Crystal  Space group  Case  Method  Remark  Result
Cu2NiZn  P4/mmm, tetragonal  (110)-oriented surface, non-spin-polarized  GGA-PBE  -  γ_surf 1.68 J m⁻²
BeGa2O4  Fd-3m, cubic  -  r²SCAN  -  theoretical direct gap E_g^dir 4.82 eV
MoSe2 doped to 10^19.2 cm⁻³ with niobium and grown at 1100 °C with the anion chemical potential a fraction 0.7 of the way from the anion-poor to the anion-rich limit  -  -  VASP (PBEsol with hybrid band edges)  -  log10 of the p-type carrier density in 1/cm³ 18.23; dopant supersaturation -0.939 eV
CdF6NaTl  Imm2, orthorhombic  -  HSE  -  theoretical energy band gap 4.30 eV
orthorhombic stannous fluoride  -  -  r²SCAN  -  magnetic moment per atom 0.00 μB/atom
TeOBr2  P21/m  -  r2SCAN+rVV10  -  cell volume per atom 25.6 Å3/atom
Ba2CaCrO6  Fm-3m, cubic  -  r²SCAN  -  formation energy per atom -2.65 eV/atom
Heusler AlHfNi2  Fm-3m, cubic  (331)-oriented surface, non-spin-polarized  r²SCAN  -  γ_surf 2.16 J m⁻²
Au3Mg2O6Pa  P63/mcm, hexagonal  -  the study of doping limits (r2SCAN, against HSE06's band edges)  -  p-type pinning level E_pin − E_VBM -1.16 eV; n-type pinning energy below the CBM 1.82 eV
Br6ErTl3  C2, monoclinic  -  r2SCAN+rVV10  -  cell volume per atom 37.6 Å3/atom
α-platinum dioxide  P-3m1, trigonal  (0001)-oriented surface  rev-vdW-DF2  -  γ_surf 0.19 J m⁻²
SnSe doped to 10^18.9 cm⁻³ with sodium and grown at 550 °C with the anion chemical potential a fraction 1 of the way from the anion-poor to the anion-rich limit  -  -  Ours   (r2SCAN)  -  log10 of the p-type carrier density in 1/cm³ 20.13; log10 of the compensating charge density in e/cm³ 14.27; dopant supersaturation -0.356 eV
potassium metathiosilicate (K2SiS3)  C2/m, monoclinic  -  DD-r2SCANH  -  theoretical energy band gap 5.10 eV
H in Mo with 20 ppm of Zr impurities at 120 °C  -  -  PBE with harmonic transition-state theory and trapping  -  decimal logarithm of the apparent diffusion coefficient in square metres per second -8.711; log10 of the permeation coefficient in mol/(m·s·√Pa) -16.75
ArAs4HgO6  P6/mmm, hexagonal  -  HSE  -  theoretical energy band gap 2.29 eV
B4Co11Tm3  P6/mmm, hexagonal  -  r²SCAN  -  density ρ 9.58 g/cm3; ΔE vs. competing phases 29 meV atom⁻¹; total density of states (TDOS) at E_F 0.63 per eV per atom
AsS2Ta  R-3m, rhombohedral  -  r²SCAN  -  cell volume per atom 22.0 Å3/atom
PbFCl-type calcium hydride chloride  P4/nmm, tetragonal  face: (0 0 1)  r²SCAN  -  Wulff-averaged surface energy 0.28 J m⁻²; percentage area of the main crystallographic form in the equilibrium habit 66 %; ECS flatness 4.14; particle elongation (Gibbs–Wulff construction) 1; formation energy of a 5 nm nanoparticle -1.697 eV/atom; proportion of the equilibrium crystal habit covered by {001} faces 66 %
BaPtZn  P63/mmc, hexagonal  (10-13)-oriented surface  r2SCAN+rVV10  -  γ_surf 0.87 J m⁻²
diamond (C) doped with boron to 10^17.3 cm⁻³ at a growth temperature of 1700 °C  -  -  VASP (PBEsol with hybrid band edges)  an upper limit  log10 of the compensating charge density in e/cm³ 12
MoP2Ru2Ti  P21/m, monoclinic  (010)-oriented surface  RPBE  -  RPBE ΔE_ads(*N) -1.75 eV
Ga2O7Sc2Zn  P63mc, hexagonal  -  r²SCAN  -  modulus of rigidity 77 GPa; Young's modulus (Y) 204 GPa
Si: silicon with 2 Cu and 1 Si added, structure feed73  -  -  Ours   (PBEsol)  -  energy difference ΔE with respect to the starting configuration 0.58 eV
HfIr2Pt  P4/mmm, tetragonal  -  r²SCAN  -  formation energy per atom -0.96 eV/atom
ScRhSi  Pnma  -  r²SCAN  -  magnetic moment per atom 0.00 μB/atom
B2 cobalt aluminide  Pm-3m, cubic  (111)-oriented surface, non-spin-polarized  GGA-PBE  -  WF 4.57 eV
Al2Ge2Y  P-3m1, trigonal  -  r²SCAN  -  formation energy per atom -0.48 eV/atom
silicon grown at 1200 °C with boron and arsenic doping concentrations of 10^19.15 and 10^19.1 cm⁻³  -  -  VASP (PBEsol with hybrid band edges)  -  log10 of the p-type carrier density in 1/cm³ 18.19; acceptor level E_A 0.0274 eV; dopant supersaturation -0.348 eV
Cu Σ11(113) with B  -  -  VASP (PBEsol)  -  work of separation W_sep 3.65 J m⁻²; mean solute segregation energy -1.32 eV per solute; segregation energy of the least favorably bound solute -1.32 eV; expansion normal to the grain boundary 0.240 Å
SiC: 4H-SiC with 3 C added and 1 Si removed, structure 8be9a0  -  -  Ours   (PBEsol)  -  energy difference ΔE with respect to the starting configuration -4.58 eV
sodium magnesium fluoride (NaMgF3)  Cmcm, orthorhombic  (011)-oriented surface  r²SCAN  -  γ_surf 0.71 J m⁻²
AgBiCl6  C2  (111) surface  vdW-DF3-opt2  perhaps lowered by a distortion  γ_surf 0.18 J m⁻²